Calculated properties

| crystal | symmetry | case | functional | result |
|---|---|---|---|---|
| ZnCu2Sr2 | C2/m, #12 | - | r2SCAN | DOS within ~0.4 eV of EF 0.481 states/eV per atom; arithmetic mean of the Voigt and Reuss shear moduli 16.66 GPa; Young's modulus (Voigt–Reuss–Hill average) 43.10 GPa; polycrystalline Poisson's ratio ν (Hill average) 0.294; longitudinal sound velocity vl (polycrystalline) 3.396 km/s; transverse wave speed cT in a polycrystalline solid 1.835 km/s |
| CoCa2C | I-42d, #122 | strontium replacing calcium (SrCa), 1/12 substitution | PBEsol | DOS within ~0.4 eV of EF 0.609 states/eV per atom |